| crystal | symmetry | case | functional | remark | result |
|---|---|---|---|---|---|
| BaV₃O₈ | No. 11 | K_Ba center, 1 in 4 | HSE06 hybrid DFT | doubtful: it includes the strain energy of another functional's geometry | substitution energy 4.15 eV |
| Nb₆FeSn | No. 200 | Al_Sn center, 1 in 4 | r2SCAN+rVV10 | - | DOS within ~0.4 eV of EF 0.919 states/eV per atom |
| MgAg2SnTe3Se | Cm | - | DFT (PBEsol) | - | ΔH_mix relative to MgAg₂SnTe₄ (I4̄2m) and MgAg₂SnSe₄ (I4̄2m) 4.872 meV per atom |
| Ta₃Cr₂Mn | No. 65 | - | mBEEF | doubtful: it includes the strain energy of another functional's geometry | ΔH_mix relative to Cr₅Mn (Cmmm) and Ta₅Mn (Cmmm) -144.4 meV per atom |